Q: What does r2SCAN give for an In atom (neighbours O at 2.08, 2.08, 2.11, 2.12 and 2.24 Å; nearest metal Ga at 2.91 Å; 2.49 Å from the defect) at an O vacancy (charge +2; the missing O was bonded to 2 In and 1 Ga; nearest metals Ga at 2.2 Å, In at 2.5 Å, Ga at 2.5 Å, In at 2.9 Å and In at 3.5 Å) in a-InGaO (In:Ga = 1:2) (remark: not checked against measurements; a learned potential made the glass; without the cell's charged background, about 0.2 eV higher per unit of positive charge; with the core hole its sign may differ)?
A: The initial-state In 1s core-level shift (CLS) from the mean In binding energy in the defect-free film is -0.21 eV and the initial-state chemical shift of the In 1s XPS binding energy from the same atom's defect-free value is 0.50 eV.

Q: What does r2SCAN give for sphalerite-structure Al₀.₇₅Sc₀.₂₅N:(Ca,Ti) with 8.33 at.% Ca and 8.33 at.% Ti relative to all cations (cell and ions relaxed to zero stress, single Al₂₈Sc₁₂Ti₄Ca₄N₄₈ SQS cell) (remark: not checked against measurements)?
A: The unit-cell dimension a is 4.585 Å.

Task: estimate the rev-vdW-DF2 result for HfH(NH₂)F* → HfH(NH₂)* + F* on Hf/N-terminated HfN(100) (remark: this method missed its lab check).
Answer: energy barrier for the surface reaction from the adsorbed initial state 1.08 eV

Task: estimate the r²SCAN+rVV10 result for the reaction O-H* + O-HfCl3* → (O)2HfCl2* + HCl (later ligand exchange; following O-H* + HfCl4 → O-HfCl3* + HCl; the grafted Hf is bonded to one O and one OH of the surface) on amorphous HfO₂ with a surface OH concentration of 6.7 per nm² (surface cell area 1.19 nm²) (remark: this method missed its lab check on barriers; a higher saddle may lie on the way; may be largely strain; one patch of a glass that a learned potential made).
Answer: activation energy barrier (Ea) 0.96 eV, Eb,rev referenced to the adsorbed products 0.23 eV and maximum uphill energy along the full pathway through desorption, from any state to any later one 1.18 eV

Q: What does B3LYP-D4/C-PCM give for the second transition state in the aqueous cleavage of the Si-O bond of Si(OH)3-OTi(OH)3 (a cluster model of a silicate of Ti) by acid hydrolysis with H3O⁺ (3 further explicit waters, etchant at 1 mol/L, associative path; at this point: Si-O breaks)?
A: The Si–O distance to the leaving group is 2.256 Å and the imaginary frequency magnitude is 172 cm-1.

Q: What does r²SCAN+rVV10 give for the reaction Sn* + 4 F* + Zn(C2H5)2(g) → Sn vacancy + SnF3(C2H5)(g) + ZnF(C2H5)(g) at a top Sn atom (originally bonded to 6 F) on SnF₄(001) (surface unit cell of 1.65 nm²) (remark: this method missed its lab check on which materials etch)?
A: The overall energy of reaction per atom etched is 3.55 eV.

Task: estimate the rev-vdW-DF2 result for an ordered monolayer of the sulfonic acid C10H5F17O3S (R-SO3H → RSO3* + H*, R = 1H,1H,2H,2H-perfluorodecyl, H* on a surface anion) on unpassivated (10-10) face of wurtzite ZnO (1.99 molecules/nm², 1 per cell) (remark: not checked against measurements).
Answer: average reaction energy per adsorbate (uncoated surface and gas as reference, negative = favourable) -3.36 eV and monolayer formation energy per unit area from the uncoated surface and the gas (negative if favourable) -6.7 eV/nm²

Q: What does optB88-vdW on rev-vdW-DF2 geometries give for an ordered monolayer of the amine C8H19N (R-NH2 → RNH2*, R = octyl) on clean Ni(111) (4.81 molecules/nm², 1 per cell) (remark: not checked against measurements; noisy by about 0.05 eV)?
A: The substrate work function before coating is 5.38 eV.

Q: What does ωB97M-V//ωB97X-D3(BJ) give for the gas-phase dissociative electron attachment e⁻ + CrO2(OH)(OiPr) → CrO(OH)(OiPr) + O⁻ (remark: not checked against measurements; the double hybrid and the other functionals disagree)?
A: The 0 K thermochemical limit for the reaction is 2.47 eV.

Q: What does ωB97M-V//ωB97X-D3(BJ) give for gaseous RhH(SH)Cl3 (remark: a species has a lower, rearranged form)?
A: The spin multiplicity of the ground state is 3.

Q: What does HISS give for the S_{O}–Zr_{Si} pair in α-quartz silica (N↑ − N↓ equivalent to 1 μB at q = +1 and 0 μB at q = 0) (remark: it has rearranged away from the named sites; this method missed its lab check)?
A: The (+/0) level relative to the valence band maximum is 2.98 eV and the (+/0) level's depth below the conduction band minimum is 5.99 eV.

Task: estimate the rev-vdW-DF2//r²SCAN+rVV10 result for the removal of one surface atom as SiF2(g) on Si(111), with one F on each top Si atom, after adsorbing 5.2 F per nm² (1.15 nm² cell) (remark: not checked against measurements; a rebuilt layer, which a real surface needn't reach; an upper bound).
Answer: removal energy at the easiest site found, with any ligands taken from the surface 1.92 eV

Task: estimate the HSE06 result for O vacancy near the amorphous HfO₂/amorphous Al₂O₃ interface (a-Al₂O₃ side, 4.1 Å from interface 1, site with 3 Al nearest neighbors) (remark: one site in one model; a metastable level; not converged with the cell's size; this method missed its lab check; includes rebonding).
Answer: vertical charge transition level above the VBM of amorphous HfO₂ (charge +1 → 0) 5.56 eV, E_rel (q: +1 → 0, after the vertical transition) 1.86 eV, vertical charge transition level above the VBM of amorphous HfO₂ (charge 0 → +1) 1.69 eV, E_rel (q: 0 → +1, after the vertical transition) 2.01 eV and mass-weighted structural difference between the equilibrium geometries in charge states +1 and 0 10.0 amu^½ Å

Task: estimate the r²SCAN+rVV10 result for the reaction O-H* + Fe(iPr-amd)2 → O-Fe(iPr-amd)* + HiPr-amd (first ligand exchange; iPr-amd = N,N'-diisopropylacetamidinato) on hydroxylated (0001) surface of α-Al₂O₃ with a bridging OH density of 15.3 nm⁻² (surface cell area 1.37 nm²) (remark: this method missed its lab check on barriers; crowded by its periodic images).
Answer: activation energy from the adsorbed state 0.31 eV, energy of the transition state above the separated reactants -0.98 eV and Eb,rev referenced to the adsorbed products 0.39 eV

Q: What does PBEsol give for a 6-atom Re cluster on β-Si₃N₄(10-10) with 4.5 NH₂ and 4.5 NH per nm² (lowest-energy isomer identified, without surface reaction) (remark: the same calculation in r2SCAN+rVV10 missed its lab check; may include a change of the surface itself)?
A: The binding energy per atom relative to isolated adatoms (positive = bound) is 5.11 eV, the formation energy per atom with respect to bulk metal is 3.00 eV and the binding energy per atom relative to free atoms (positive = bound) is 5.78 eV.

Task: estimate the ωB97X-D3(BJ) result for the bimolecular gas-phase exchange WBr₅ + SiH₂I₂ → WBr₄I + SiH₂BrI.
Answer: W–Br interatomic distance for the bond that reacts in the first reactant 2.39 Å, first-reactant Mayer bond order for the W–Br bond that undergoes reaction 1.20, W partial charge in the first reactant (Hirshfeld scheme) 0.39 e, Si–I interatomic distance for the bond undergoing reaction in the second reactant 2.41 Å, Mayer bond order of the reacting Si-I bond in the second reactant 1.18 and silicon partial charge in reactant 2 (Hirshfeld scheme) 0.24 e